We ran DFT (r2SCAN) on Rb4Ag3F10 (space group I4/mmm) and found that its mean-field transition temperature T_MF is 76 K, its Curie–Weiss temperature is 57 K and its magnon bandwidth W is 248 meV.
We ran DFT (r2SCAN) on FeWN2 (space group P6_3/mmc) and found that its ħω_p is 2.18 eV, its Fermi-surface rms average of v_F is 3.17 ×10⁵ m/s, its ρ_0 × λ is 35.2 ×10⁻¹⁶ Ω m², its plasma frequency along the direction where it is lowest is 0.58 eV, its largest principal plasma frequency is 2.63 eV and its ρ × λ (best axis) is 24.1 ×10⁻¹⁶ Ω m².
We ran DFT (r2SCAN) on Au-197 Mossbauer data on PdAu2Ge4 (space group P2/m) and found that its Mössbauer quadrupole splitting of gold is 1.21 mm/s, its electric field gradient V_zz at Au is 10.2 ×10²¹ V/m² and its η of the EFG at Au is 0.88.
When substitutional S on the O site (S_O) in argutite (germanium oxide) is calculated with r2SCAN with HSE06 band edges, the (+2/+1) CTL above the VBM is 0.73 eV and the (+2/+1) CTL below the CBM is 3.01 eV.
We ran DFT (r2SCAN) on SrCa3Au (space group Pm-3m) and found that its electric field gradient V_zz at Ca is -4.24 ×10²¹ V/m², its abs(C_Q) for Ca is 4.18 MHz and its frequency of the uppermost Ca NQR line is 0.896 MHz.
We ran r2SCAN with spin–orbit coupling on As8Te9 (space group R-3m) (remark: The undoped crystal's own electrons and holes change the coefficient by 10 μV/K or more up to 10¹⁹ per cm³ at 300 K, up to 10²⁰ at 600 K and up to 10²⁰ at 900 K, and the second set's often at heavier doping and lower temperature too. Those values, of which some even have their sign reversed, hang on the overlap, and on giving electrons and holes the same relaxation time. r2SCAN can close a real gap. HSE06 gives these bands no gap) and found that its S_a (undoped, 600 K) is -24 uV/K, its S_a (undoped, 900 K) is -38 uV/K and its undoped c-axis Seebeck coefficient at 300 K is -1 uV/K.
When CaMgTe2 (space group R-3m) is calculated with HSE06 with spin–orbit coupling, the S_a (undoped, 900 K) is -313 uV/K and the undoped c-axis Seebeck coefficient at 900 K is -459 uV/K.
When Y2CuAu (space group P2_1/m) is calculated with DFT (r2SCAN), the electric field gradient V_zz at Au is 20.9 ×10²¹ V/m² and the η of the EFG at Au is 0.66.
When VPd4Au (space group Pmmm) is calculated with r2SCAN with spin–orbit coupling, the local orbital moment on V for spin quantisation along the c axis is 0.011 Bohr magnetons and the orbital contribution to the V magnetic moment with spins oriented along the a axis is 0.018 Bohr magnetons.
When Cu2O(110)/Sc2Te3(001) is calculated with r2SCAN+rVV10, the interface separation energy is 1.11 J m-2 and the interface dipole is 0.25 eV.
When Ti6RhIr (space group Cmmm) is calculated with DFT (r2SCAN), the electric field gradient V_zz at Ir is 26.0 ×10²¹ V/m², the η of the EFG at Ir is 0.02, the abs(C_Q) for Ir is 513 MHz and the frequency of the uppermost Ir NQR line is 256 MHz.
We ran hybrid DFT (HSE06) on an Ag interstitial defect (Ag_i) in amorphous AlN (atomic ratio Al:N = 50:50) (remark: this method missed its lab check in oxides; a learned potential made the glass; only 2 of 6 sites gave a value) and found that its σ of the vertical level E − E_V over sites, q = +2 → +3 is 0.34 eV.
When substitutional Fe on the Hf site (Fe_Hf) in Ba2HfTiO6 (space group P4mm) (in the growth limit that most favours this defect) is calculated with r2SCAN with HSE06 band edges, the defect formation energy ΔH_D,q (q = +2, E_F = E_V) is -1.24 eV, the defect formation energy ΔH_D,q (q = +1, E_F = E_V) is -0.55 eV, the defect formation energy ΔH_D,q (q = 0, E_F = E_V) is 0.76 eV, the defect formation energy ΔH_D,q (q = -1, E_F = E_V) is 2.13 eV and the defect formation energy ΔH_D,q (q = -2, E_F = E_V) is 5.26 eV.
When CrNiPt2 (space group I4/mmm) is calculated with DFT (r2SCAN), the η of the EFG at Cr is 0.03, the electric field gradient V_zz at Ni is 0.88 ×10²¹ V/m² and the η of the EFG at Ni is 0.17.
We ran r2SCAN+rVV10 with HSE06 band edges on R-3m Bi(01-12) on C2/c BiVO4(11-1) (remark: this method failed a lab check: a barrier's change between two metals on one substrate) and found that its n-SBH is 0.52 eV.
When Na5Ni6O12 (space group P1) is calculated with r2SCAN+U, the first-neighbor distance r(Ni–O) is 1.87 Å and the first-neighbor distance r(Na–O) is 2.25 Å.
We ran DFT (r2SCAN) on Mg6IrZn12 (space group R-3) and found that its abs(C_Q) for Ir is 178 MHz and its frequency of the uppermost Ir NQR line is 89.1 MHz.
When Cu2InCrO4 (space group P-3m1) is calculated with r2SCAN with spin–orbit coupling, the magnetocrystalline anisotropy coefficient is -0.024 MJ/m³ and the magnetic anisotropy energy (MAE) is -0.015 meV per magnetic atom.
When the 197Au Mössbauer spectrum of Cs3AuSn4 (space group Pmmn) is calculated with DFT (r2SCAN), the Mössbauer quadrupole splitting of gold is -4.36 mm/s, the electric field gradient V_zz at Au is -41.0 ×10²¹ V/m² and the η of the EFG at Au is 0.12.
We ran r2SCAN+rVV10 with HSE06 band edges on Rh(111) on an AlPO4(10−12) substrate and found that its n-SBH is 3.36 eV.
We ran r2SCAN+rVV10 on CeIrI (space group P-3m1) and found that its electric field gradient V_zz at Ir is 13.2 ×10²¹ V/m², its η of the EFG at Ir is 0.00, its abs(C_Q) for Ir is 261 MHz, its frequency of the uppermost Ir NQR line is 131 MHz and its electric field gradient V_zz at I is 2.76 ×10²¹ V/m².
We ran DFT (r2SCAN) on Au-197 Mossbauer data on SrAuZn2Sn (space group I4mm) and found that its Mössbauer quadrupole splitting of gold is -0.40 mm/s, its electric field gradient V_zz at Au is -3.78 ×10²¹ V/m² and its η of the EFG at Au is 0.00.
We ran hybrid DFT (HSE06) on an Ag interstitial defect (Ag_i) in amorphous Si3N4 (average over sites) (remark: this method failed its lab check in oxides; a learned potential made the glass; often metastable; the carrier often lies away from the defect) and found that its (+3/+2) CTL above the VBM is -0.08 eV and its (+3/+2) CTL below the CBM is 4.29 eV.
We ran DFT (r2SCAN) on Rb2BaOsO4 (space group I-4) and found that its abs(C_Q) for Os is 652 MHz, its frequency of the uppermost Os NQR line is 326 MHz and its η of the EFG at O is 0.33.